Simulation summary

Formula, Symmetry, System, Method, Remark, Result
non-crystalline In–Ga–Zn oxide with [In]:[Ga]:[Zn] = 3:1:1, -, "O atom (neighbours Zn at 1.90 Å (which has 4 O), In at 2.15 Å (5 O), Zn at 2.17 Å (4 O), In at 2.20 Å (5 O); 2.13 Å from the defect) at an O vacancy holding one H (charge +1; as H on metal; the missing O was bonded to 2 In and 2 Zn; nearest metals Zn at 1.5 Å, In at 2.2 Å, In at 2.3 Å, Zn at 2.3 Å and Zn at 3.4 Å)", HSE06 on r2SCAN geometries, such values missed their lab check; a learned potential made the glass, ¹⁷O quadrupolar coupling constant C_Q -1.67 MHz; electric-field-gradient (EFG) asymmetry η 0.36
gas-phase ligand exchange Sc(N(CH3)2)3 + Zn(C2H5)2 → Sc(N(CH3)2)2(C2H5) + Zn(N(CH3)2)(C2H5), -, -, collision-limit rate theory on PBE0-D3(BJ)//ωB97X-D3(BJ), "not checked against measurements; no saddle was found, and the real rate may be far lower", upper-bound log₁₀[k∞(100 °C)/(cm³ molec⁻¹ s⁻¹)] -19.1; upper-bound log₁₀[k∞(200 °C)/(cm³ molec⁻¹ s⁻¹)] -16.8; upper-bound log₁₀[k∞(300 °C)/(cm³ molec⁻¹ s⁻¹)] -15.3; upper-bound log₁₀[k∞(400 °C)/(cm³ molec⁻¹ s⁻¹)] -14.2
hexagonal tungsten carbide, "P-6m2, #187", "vacancy-mediated migration of La, on the W sublattice, in a pair with one W vacancy", r2SCAN, not checked against measurements; activation energies built on it missed their lab check, "migration barrier within the (001) plane 5.21 eV; Em (3D), upper bound 5.24 eV; highest saddle-point energy for solute jumps, relative to the most stable solute–vacancy pair 1.28 eV"
amorphous ternary oxide containing indium and gallium in a mole ratio of 2 to 1, -, "O atom (bonded to 3 In and 1 Ga; 3.72 Å from the defect) at an O vacancy (charge +2; the missing O was bonded to 3 In; nearest metals In at 2.3 Å, In at 2.6 Å, Ga at 2.9 Å, In at 3.3 Å and Ga at 3.4 Å)", LAK on r2SCAN geometries, "such values missed their lab check; a learned potential made the glass; the sign means little, as η is near 1", ¹⁷O quadrupolar coupling constant C_Q 2.94 MHz
Mg-substituted perovskite BaZrO3 (1 Mg on Ba sites per 8 formula units), -, "stress-free, space group Amm2", LDA, not checked against measurements, calculated band gap 3.44 eV
"thermal ALD of CuAl2 on Al/Cu-terminated θ-CuAl2(101) from Cu(dmap)2, then AlH(CH3)2", -, "doses: 10 Pa for 2 s then 100 Pa for 10 s, with 5 s purges, dmap: 1-dimethylamino-2-propoxide", a mean-field microkinetic model on optB88-vdW//rev-vdW-DF2 (worse than guessing on published processes), "this model missed its lab check; the precursor already loosens a ligand as it lands; the model has no sink for the precursor's carbon, so any that stays limits growth; saturation is unsure, as dense layers rebuild the surface; the cycles deposit an excess of the co-reactant's metal, off the film's composition, with solid Al2O3 favoured; the co-reactant alone keeps depositing its own metal; not yet steady", net number of Al atoms deposited per unit area per cycle at 200 °C 720 atoms/nm²; net number of Cu atoms deposited per unit area per cycle at 200 °C 1.7 atoms/nm²
tetragonal hafnium silicate, "I4_1/amd, #141", "point defect Mn_Hf, charge -1, spin 2, about C2v symmetry, nucleus: Mn with 6 O at 1.97 to 2.22 Å, part of the defect and with the most spin", DD-PBE0 on HSE06 geometries, "transition-metal guests' couplings missed their lab check; the orbital term is left out, and may be large", A_iso(⁵⁵Mn) -157 MHz; ⁵⁵Mn dipolar HFC constant (A∥ − A_iso)/2 -31.5 MHz
a 3-atom Ag cluster on bare RuAl(110), -, unreacted with the surface, r2SCAN+rVV10, this method missed its lab check; the program warned about an electronic state; the slab's magnetism may be an artefact, energy of the heaped or upright form relative to the flat-lying form 1.25 eV
non-crystalline In–Ga–Zn oxide with [In]:[Ga]:[Zn] = 5:1:3, -, "O atom (neighbours Zn at 1.93 Å (which has 3 O), Zn at 2.05 Å (5 O), Ga at 2.06 Å (5 O), In at 2.19 Å (5 O); 2.49 Å from the defect) at an O vacancy holding one H (charge +1; as H on metal; the missing O was bonded to 1 In, 1 Ga and 1 Zn; nearest metals Ga at 1.7 Å, Zn at 1.8 Å, In at 2.3 Å, Zn at 3.4 Å and In at 3.5 Å)", r2SCAN, "not checked against measurements; a learned potential made the glass; without the cell's charged background, about 0.2 eV higher per unit of positive charge; with the core hole its sign may differ", initial-state O 1s binding energy relative to the average for oxygen in the defect-free film 0.21 eV; initial-state oxygen 1s core-electron binding energy minus that of the same atom without the defect 0.41 eV
ordered Hf0.5Zr0.5O2, "Pc, #7", "point defect C_O, 2Hf+2Zr-coordinated O site (mean 2.19 Å), net spin polarization 1 μB in the -1 charge state and 0 μB in the -2 charge state", HSE06, one charge is never the lowest (negative U); such energies were too low in their lab check, vertical emission energy for radiative electron capture at charge state -1 1.65 eV; vertical optical transition energy for electron ionization at q = -2 3.71 eV
hydrogen interstitial (H_i) in a-In-Si-Zn-O with In:Si:Zn = 3:1:2, -, model 5 (145 atoms/cell), DD-PBE0 + transition-state theory with r2SCAN prefactors, "a learned potential made the glass; the activation energy is too high, to judge by measurements on In-Ga-Zn oxides", "Ea of defect diffusion in charge state +1, 100–400 °C 1.17 eV; log D0 (base 10, D0 in cm²/s) from the Arrhenius relation D = D0 exp(-Ea/kT), q = +1, 100 to 400 °C -1.4"
reaction Mo(CH2CHCH2)Cp(CO)2* + O* → Mo(CH2CHCH2)(CO)2* + cyclo[CH(O)CHCHCHCH]* on Mo(321) precovered with 10.8 O per nm², -, supercell area of 1.67 nm², rev-vdW-DF2, "this method missed its lab check on clean surfaces' barriers; an adsorbed state may be short-lived; it may split as it lands; the barrier may be far too high, as the path may not begin at the reactant's lowest pose; only an estimate, as no saddle converged", activation barrier with respect to the separately adsorbed reactants 3.13 eV
amorphous ternary oxide containing indium and zinc in a mole ratio of 1 to 3, -, "O atom (bonded to 1 In and 3 Zn; 3.28 Å from the defect) (the lower in coupling of 2 such) at an O vacancy with one H 3.7 Å away (charge -1; as H on metal; the missing O was bonded to 4 Zn; the metals nearest to the vacant site are Zn at 1.3 Å, Zn at 1.7 Å, Zn at 1.7 Å, Zn at 2.8 Å and In at 3.3 Å)", HSE06 on r2SCAN geometries, "such values missed their lab check; a learned potential made the glass; it may ionize in a larger cell; metals trap two of the electrons, and in HSE06 such forms are almost never as stable as charge +1; includes a lasting rearrangement of the glass", ¹⁷O quadrupolar coupling constant C_Q -3.12 MHz
6-atom magnesium cluster supported on monolayer PtSe2 in the 1T phase, -, unreacted on the surface, r2SCAN+rVV10, "this method missed its lab check; a larger cell may hold a lower, longer shape; rests on an intact structure that is metastable against reacting with the surface; the flat form isn't level", energy of the heaped or upright form relative to the flat-lying form -0.31 eV
bare (0001)-oriented β-Si3N4 surface, -, "F atom (in C4F5; bonded to C; F-C 1.36 Å) of reacted octafluorocyclobutane (split into C4F5 (on N and Si) and 3 × F (on Si)), adsorbed at a surface density of 0.67 × 10¹⁴ per cm²", PBEsol ΔSCF on r2SCAN+rVV10 geometries, "not checked against measurements; the surface is metastable, as it has a lower form; other products may be lower", F 1s XPS chemical shift referenced to the F atom bonded to C in the free C4F8 molecule -2.48 eV
amorphous ternary oxide containing indium and zinc in a mole ratio of 1 to 2, -, "O atom (neighbours Zn at 2.00 Å (which has 3 O), In at 2.11 Å (6 O), In at 2.20 Å (6 O), Zn at 2.38 Å (4 O); 2.7 Å from the defect) at an O vacancy holding two H (charge 0; as two H on metals; the missing O was bonded to 2 In and 2 Zn; nearest metals In at 2.1 Å, Zn at 2.2 Å, Zn at 2.4 Å, In at 2.8 Å and Zn at 3.0 Å)", LAK ΔSCF on r2SCAN geometries, not checked against measurements; a learned potential made the glass; includes a lasting rearrangement of the glass, O 1s core-level shift (CLS) from the mean O binding energy in the pristine film -0.35 eV